Simulation summary

| Crystal | Space group | Case | Theory | Remark | Result |
|---|---|---|---|---|---|
| Si | - | substitutional zinc complexed with the vacancy | r2SCAN | - | Eb (positive = bound) for Zn_Si (q = 0) + V_Si (q = 0) ⇌ (Zn_Si-V_Si) (q = 0) 2.18 eV; Eb (positive = bound) for Zn_Si (q = -1) + V_Si (q = 0) ⇌ (Zn_Si-V_Si) (q = -1) 1.85 eV; Eb (positive = bound) for Zn_Si (q = -2) + V_Si (q = 0) ⇌ (Zn_Si-V_Si) (q = -2) 1.54 eV |
| GaAs | - | sulfur atom occupying an arsenic lattice site complexed with an arsenic vacancy | HSE06 | the host may rearrange around S_As–v_As(0); S_As–v_As can rearrange into a lower defect; v_As can rearrange into a lower defect | Eb (positive = bound) for Fermi energy at mid-gap 0.36 eV; Eb (positive = bound) for neutral pair from neutral constituents 1.30 eV |
| baddeleyite-type HfO2 | - | hydrogen interstitial complexed with a nitrogen interstitial | HSE06 | the host may rearrange around H_i–N_i(-4); H_i–N_i(-4) may not be converged; H_i–N_i can rearrange into a lower defect; N_i(-3) can rearrange into a lower defect; the host may rearrange around N_i(-3); N_i can rearrange into a lower defect | Eb (positive = bound) for Fermi energy at the conduction band edge -0.30 eV |
| beta-Ga2O3 | - | chlorine atom occupying an oxygen lattice site complexed with an iron atom occupying a gallium lattice site | r2SCAN | - | Eb (positive = bound) for Cl_O (q = +1) + Fe_Ga (q = 0) ⇌ (Cl_O-Fe_Ga) (q = +1) 0.07 eV; Eb (positive = bound) for Cl_O (q = +1) + Fe_Ga (q = -1) ⇌ (Cl_O-Fe_Ga) (q = 0) 0.80 eV |
| bixbyite In2O3 | Ia-3, #206 | zinc atom occupying an indium lattice site complexed with an oxygen vacancy | HSE06 | - | Eb (positive = bound) for Zn_In (q = -1) + V_O (q = +2) ⇌ (Zn_In-V_O) (q = +1) 1.36 eV |
| h-BN | - | boron-on-nitrogen antisite complexed with a carbon atom occupying a nitrogen lattice site | HSE06 | B_N–C_N(-3) may not be converged | Eb (positive = bound) for B_N (q = -2) + C_N (q = -1) ⇌ (B_N-C_N) (q = -3) -1.83 eV |
| HfZrO4 | Pc | Y on Hf's site next to Y on Zr's site, an ordered alloy | r2SCAN | the host may rearrange around Y_Hf–Y_Zr(+1); the host may rearrange around Y_Hf(+1) | Eb (positive = bound) for Y_Hf (q = +1) + Y_Zr (q = 0) ⇌ (Y_Hf-Y_Zr) (q = +1) 0.07 eV |
| cubic Sc2O3 | Ia-3 | Mg on Sc's site next to N on O's site | PBE0 | Mg_Sc–N_O(+4) can rearrange into a lower defect; the host may rearrange around Mg_Sc–N_O(+4) | Eb (positive = bound) for Mg_Sc (q = 0) + N_O (q = +4) ⇌ (Mg_Sc-N_O) (q = +4) 1.53 eV |
| InGaZnO4 | P2/m | Al on Ga's site next to interstitial F, an ordered alloy | HSE06 | Al_Ga–F_i can rearrange into a lower defect; F_i can rearrange into a lower defect | Eb (positive = bound) for Fermi energy at the valence band edge 0.22 eV; Eb (positive = bound) for Fermi energy at mid-gap 0.15 eV; Eb (positive = bound) for Fermi energy at the conduction band edge 0.15 eV; Eb (positive = bound) for neutral pair from neutral constituents 0.22 eV |
| alpha-quartz GeO2 | P3_121, #152 | hafnium atom occupying a germanium lattice site complexed with a phosphorus atom occupying a germanium lattice site | PBE0 | the host may rearrange around Hf_Ge–P_Ge(-1); the host may rearrange around P_Ge(-1) | Eb (positive = bound) for Hf_Ge (q = 0) + P_Ge (q = -1) ⇌ (Hf_Ge-P_Ge) (q = -1) 0.81 eV |
| wurtzite GaN | P63mc | Cd on Ga's site next to S on N's site | r2SCAN | - | Eb (positive = bound) for Cd_Ga (q = 0) + S_N (q = +1) ⇌ (Cd_Ga-S_N) (q = +1) 0.21 eV; Eb (positive = bound) for Cd_Ga (q = -1) + S_N (q = +1) ⇌ (Cd_Ga-S_N) (q = 0) 0.56 eV |
| orthorhombic Si2N2O | Cmc2_1, #36 | aluminum atom occupying a silicon lattice site complexed with an oxygen vacancy | PBE0 | - | Eb (positive = bound) for Al_Si (q = -1) + V_O (q = +2) ⇌ (Al_Si-V_O) (q = +1) 1.96 eV; Eb (positive = bound) for Al_Si (q = -1) + V_O (q = 0) ⇌ (Al_Si-V_O) (q = -1) 0.38 eV |